Computed values

| compound | symmetry | case | functional | calculated bandgap energy [eV] | measured |
|---|---|---|---|---|---|
| Ti6C5S | C2/m | - | DFT-r2SCAN | 0.00 | - |
| NaCu3ZrSe2S2 | Cmm2 | - | r2SCAN0+SOC | 3.51 | - |
| Sb2Se2Te | R-3m | +1% uniaxial strain parallel to [0001] | B3LYP+SOC | 1.03 | - |
| Cs2InSb | P2_1/m | +0.5% uniaxial strain parallel to [010] | RS-DDH | 0.95 | - |
| LiNbO3 | C2/m | - | RS-DDH | 5.04 | LiNbO3 (R3c): band gap 4.0 eV (approximate) |
| VMnGaC | P-3m1 | - | PBEsol+DMFT | 0.00 | - |
| BeCd6Se7 | R3 | - | DD-r2SCANH | 1.95 | - |
| ErZn5 | P6/mmm | - | PBEsol+SOC | 0.00 | - |